Computed values

We ran r2SCAN meta-GGA on RbK2LiGe2Si2 (011) (Pnma) (remark: perhaps lowered by a distortion) and found that its surface energy γ is 0.35 J m-2.
We ran r2SCAN meta-GGA on Na2Se2O7 (100) (C2/c) and found that its surface energy γ is 0.10 J m-2.
We ran r2SCAN meta-GGA on the (111) surface of Ti8Tc3Ni5 (Pm-3m) and found that its surface energy γ is 2.35 J m-2.
When Na2FeN2 (121) (Ibam) is calculated with DFT (PBEsol), the surface energy γ is 0.45 J m-2.